{"compound": "Sr2Tl3GaP4", "space_group": "Cm", "method": "HSE", "mixing enthalpy with respect to R-3m SrGa2P2 and R-3m SrTl2P2 [meV atom⁻¹]": 9.293}